## substitutional carbon (C_Hf) near the interface in an amorphous HfO₂-on-SiO₂ stack, both layers amorphous, within a-SiO₂, 0.1 Å beyond interface 2, first shell of 7 O
HSE results
remark: one site in one model; a metastable level; includes a wider rearrangement of the stack; not converged with the cell's size; this method missed its lab check; includes rebonding
vertical level above valence band of amorphous HfO2 (charge -1 to -2): 5.41 eV
relaxation energy after the vertical transition (charge -1 to -2): 2.62 eV
vertical level above valence band of amorphous HfO2 (charge -2 to -1): 0.55 eV
relaxation energy after the vertical transition (charge -2 to -1): 2.24 eV
mass-weighted displacement ΔQ between the charge states (-1/-2): 28.1 amu^½ Å